[r2SCAN] As dangling bond (backed by one As, one Ga and one In) with added F near the interface of Al2O3 on As-terminated In0.5Ga0.5As(001), 0.9 Å into the In0.5Ga0.5As from interface 1, the upper As-terminated (001) face of In0.5Ga0.5As against Al2O3 (remark: one site in one model; one charge is only metastable; a lower structure may be missing; the passivant doesn't stay bonded at the defect; the defect moves or rebonds away from this site; the same calculation in HSE06 missed its lab check): 0/-1 trap level above the In0.5Ga0.5As valence band edge = -0.35 eV